Computed values

cesium lanthanum plutonium telluride (Cs4La3PuTe8) [R-3m, rhombohedral] by r2SCAN+rVV10 => m(Pu) 4.98 μB
Sr2TiIrO6 [Fm-3m] by DFT (r2SCAN) => m(Ti) -0.05 μB, m(Ir) 0.44 μB, m(O) 0.07 μB
Cs2TlVOF5 [I4mm, tetragonal] by r2SCAN+U => m(V) 0.75 μB, m(O) -0.11 μB
chromium protactinium neptunium oxide (Cr2PaNpO8) [C2, monoclinic] by r2SCAN+U => m(Pa) 0.06 μB, m(Np) 2.57 μB
intermetallic Cr2MnRu [P4mm, tetragonal] by DFT (r2SCAN) => m(Mn) 3.63 μB, m(Ru) -0.11 μB
Li5Cr2O8 [P-1] by r2SCAN+U => m(Cr) 0.45 μB
Ca2CoF6 [P21/c] by r2SCAN+U => m(Co) 2.61 μB
intermetallic Fe3PdPt2 [Imma, orthorhombic] by DFT (r2SCAN) => m(Pd) 0.37 μB
intermetallic Gd3Ni8Sn4 [P63mc, hexagonal] by DFT (r2SCAN) => m(Gd) 7.14 μB
lithium iron rhodium oxide (Li2FeRh3O8) [R-3m, rhombohedral] by r2SCAN+U => m(Fe) 3.99 μB, m(Rh) 0.37 μB
tantalum vanadium telluride (Ta4VTe4) [Pbam, orthorhombic] by r2SCAN+rVV10 => m(V) 0.20 μB
yttrium nickel rhodium phosphide (Y2NiRh4P3) [P-4m2, tetragonal] by DFT (r2SCAN) => m(Ni) 0.51 μB